First-principles data

Formula	Space group	Functional	Compression modulus [GPa]
PtS4Sn	P2/m, monoclinic	SevenNet-l3i5+D3(BJ) (machine-learned potential)	43